With HSE06, we obtain for a (110) slab of tetragonal FePd2Au (P4/mmm, tetragonal) (5.9 Å slab) a work function φ of 4.68 eV.

Calculations on a (010) slab of orthorhombic Pd3Te2 (Ibam, orthorhombic) (21.9 Å slab) with r2SCAN+SOC (remark: doubtful: it includes the strain energy of another functional's geometry) yield a surface energy per unit area of 0.39 J m-2.

Calculations on a (11-20)-oriented film of Pt2NiAg (thickness ~8 Å, Cu replacing the outermost Ag atoms) with HSE12 yield a mean density of states in a window of roughly ±0.2 eV centred on EF of 0.218 states/eV per atom, a spin polarisation of the electronic states near the Fermi level of -30.09 % and a largest local spin magnetic moment μ_spin of 1.533 Bohr magnetons.

Calculations on a freestanding sheet of HfSHBr with LAK (remark: doubtful) yield an ionization potential of 7.06 eV.